Simulation summary

According to PBEsol+DMFT, the (010) surface of MnPt5 (Cmmm) (11.7 Å film) has a max. long-lived d moment (PM state) of 3.915 Bohr magnetons and a maximum equal-time d-shell moment of 4.026 Bohr magnetons.

According to PBEsol+DMFT, a Pb dopant on a Ga site (12-fold site) in ZrMnGa₅ (No. 123) (1 in 20) has a max. long-lived d moment (PM state) of 0.961 Bohr magnetons and a maximum equal-time d-shell moment of 2.145 Bohr magnetons.

According to PBEsol+DMFT, Fe₇Ir (No. 123) has a max. long-lived d moment (PM state) of 2.199 Bohr magnetons and a maximum equal-time d-shell moment of 2.567 Bohr magnetons.

At the PBEsol+DMFT level, a neutral Zn-site vacancy (site 2 of 4) in Ta₃MoZn₈ (No. 156) (36-atom cell) shows a max. long-lived d moment (PM state) of 0.094 Bohr magnetons and a maximum equal-time d-shell moment of 1.756 Bohr magnetons.

According to PBEsol+DMFT, MoWCoNi₄Cu (No. 107) has a max. long-lived d moment (PM state) of 1.027 Bohr magnetons, a maximum equal-time d-shell moment of 2.037 Bohr magnetons and a quasiparticle mass enhancement factor m*/mb of 1.416.

At the PBEsol+DMFT level, SrNiH6 (R-3m) shows a max. long-lived d moment (PM state) of 0.019 Bohr magnetons and a maximum equal-time d-shell moment of 0.924 Bohr magnetons.

At the PBEsol+DMFT level, Hf₃TaFe₄ (No. 123) shows a max. long-lived d moment (PM state) of 0.508 Bohr magnetons and a maximum equal-time d-shell moment of 1.750 Bohr magnetons.

According to PBEsol+DMFT, a Rb dopant on a Sr site in SrCuO₂ (No. 63) (25% Rb) has a max. long-lived d moment (PM state) of 0.367 Bohr magnetons and a maximum equal-time d-shell moment of 0.878 Bohr magnetons.

At the PBEsol+DMFT level, Hf2FeN2 (I4/mmm) shows a max. long-lived d moment (PM state) of 0.429 Bohr magnetons, a maximum equal-time d-shell moment of 1.614 Bohr magnetons and a quasiparticle mass enhancement factor m*/mb of 1.484.

According to PBEsol+DMFT, Nb₄VSn₂ (0001) (No. 166) (13.1 Å film) has a max. long-lived d moment (PM state) of 0.384 Bohr magnetons, a maximum equal-time d-shell moment of 1.929 Bohr magnetons and a quasiparticle mass enhancement factor m*/mb of 1.228.

According to PBEsol+DMFT, Mg₄CuO₅ (110) (No. 139) (8.4 Å film) has a max. long-lived d moment (PM state) of 0.907 Bohr magnetons and a maximum equal-time d-shell moment of 0.960 Bohr magnetons.

According to PBEsol+DMFT, MoPt5 (P-62m) has a max. long-lived d moment (PM state) of 0.189 Bohr magnetons, a maximum equal-time d-shell moment of 1.804 Bohr magnetons and a quasiparticle mass enhancement factor m*/mb of 1.038.

According to PBEsol+DMFT, a Ni dopant on a Co site in ZrIrCo₄ (No. 216) (1 in 16) has a max. long-lived d moment (PM state) of 0.682 Bohr magnetons and a maximum equal-time d-shell moment of 1.563 Bohr magnetons.

According to PBEsol+DMFT, the (110) surface of NbMnIrAl (F-43m) (4.3 Å film) has a max. long-lived d moment (PM state) of 2.564 Bohr magnetons and a maximum equal-time d-shell moment of 3.019 Bohr magnetons.

At the PBEsol+DMFT level, Ni5Cu4 (I4/mmm) shows a max. long-lived d moment (PM state) of 0.279 Bohr magnetons, a maximum equal-time d-shell moment of 1.011 Bohr magnetons and a quasiparticle mass enhancement factor m*/mb of 2.053.

According to PBEsol+DMFT, Ir₂Co (No. 139) has a max. long-lived d moment (PM state) of 0.582 Bohr magnetons, a maximum equal-time d-shell moment of 1.592 Bohr magnetons and a quasiparticle mass enhancement factor m*/mb of 1.546.

According to PBEsol+DMFT, a Mn dopant on an Al site in B2 CoAl (12.5% Mn) has a max. long-lived d moment (PM state) of 3.330 Bohr magnetons and a maximum equal-time d-shell moment of 3.526 Bohr magnetons.

According to PBEsol+DMFT, Mn2Al5Ga (Pnnm) has a max. long-lived d moment (PM state) of 0.775 Bohr magnetons, a maximum equal-time d-shell moment of 1.995 Bohr magnetons and a quasiparticle mass enhancement factor m*/mb of 1.813.

According to PBEsol+DMFT, a Cl dopant on an O site (next to 2 Mg, 2 V and 2 Zn) in Mg₆VZnO₈ (No. 123) (6.25% Cl) has a max. long-lived d moment (PM state) of 2.903 Bohr magnetons and a maximum equal-time d-shell moment of 2.981 Bohr magnetons.

At the PBEsol+DMFT level, Ti₂WCo₃Ge₃ (010) (No. 38) (10.5 Å film) shows a max. long-lived d moment (PM state) of 0.676 Bohr magnetons, a maximum equal-time d-shell moment of 1.624 Bohr magnetons and a quasiparticle mass enhancement factor m*/mb of 1.534.

According to PBEsol+DMFT, FeCo₃Ga₄ (No. 123) has a max. long-lived d moment (PM state) of 1.587 Bohr magnetons, a maximum equal-time d-shell moment of 2.187 Bohr magnetons and a quasiparticle mass enhancement factor m*/mb of 3.027.

At the PBEsol+DMFT level, CsCo₂S₂ (101) (No. 139) (3.6 Å film) shows a max. long-lived d moment (PM state) of 1.498 Bohr magnetons and a maximum equal-time d-shell moment of 1.780 Bohr magnetons.

According to PBEsol+DMFT, the (10-10) surface of VIrGa (P-62m) (12.4 Å film) (remark: doubtful: the result may owe much to the strain of another method's geometry) has a max. long-lived d moment (PM state) of 0.846 Bohr magnetons, a maximum equal-time d-shell moment of 2.098 Bohr magnetons and a quasiparticle mass enhancement factor m*/mb of 1.443.

At the PBEsol+DMFT level, IrNi₆Ag (No. 123) shows a max. long-lived d moment (PM state) of 0.374 Bohr magnetons, a maximum equal-time d-shell moment of 1.050 Bohr magnetons and a quasiparticle mass enhancement factor m*/mb of 1.817.

According to PBEsol+DMFT, the (10-10) surface of NbFe3Ga2 (P-3m1) (7.1 Å film) has a max. long-lived d moment (PM state) of 1.537 Bohr magnetons, a maximum equal-time d-shell moment of 2.149 Bohr magnetons and a quasiparticle mass enhancement factor m*/mb of 2.732.

According to PBEsol+DMFT, Ti₆AsPO (No. 8) has a max. long-lived d moment (PM state) of 0.201 Bohr magnetons, a maximum equal-time d-shell moment of 1.664 Bohr magnetons and a quasiparticle mass enhancement factor m*/mb of 1.250.

According to PBEsol+DMFT, FeGa (No. 166) has a max. long-lived d moment (PM state) of 1.653 Bohr magnetons and a maximum equal-time d-shell moment of 2.244 Bohr magnetons.

At the PBEsol+DMFT level, Ni2Cu (C2/c) shows a max. long-lived d moment (PM state) of 0.299 Bohr magnetons, a maximum equal-time d-shell moment of 1.014 Bohr magnetons and a quasiparticle mass enhancement factor m*/mb of 2.226.

According to PBEsol+DMFT, a (10-10) film of LiTl2TiCl6 (about 12 Å thick (on the ordered crystal's own axes), with F for the outermost Cl) has a max. long-lived d moment (PM state) of 0.991 Bohr magnetons and a maximum equal-time d-shell moment of 1.364 Bohr magnetons.

According to PBEsol+DMFT, Hf₇CrZn₄N₄ (No. 8) has a max. long-lived d moment (PM state) of 1.712 Bohr magnetons, a maximum equal-time d-shell moment of 2.659 Bohr magnetons and a quasiparticle mass enhancement factor m*/mb of 1.926.

At the PBEsol+DMFT level, BaRhPtIn₂ (100) (No. 129) (4.6 Å film) shows a max. long-lived d moment (PM state) of 0.055 Bohr magnetons, a maximum equal-time d-shell moment of 1.091 Bohr magnetons and a quasiparticle mass enhancement factor m*/mb of 1.043.

According to PBEsol+DMFT, a neutral Br-site vacancy (site 1 of 2) in Na₂PbMnBr₆ (No. 146) (30-atom cell) has a max. long-lived d moment (PM state) of 4.869 Bohr magnetons and a maximum equal-time d-shell moment of 4.882 Bohr magnetons.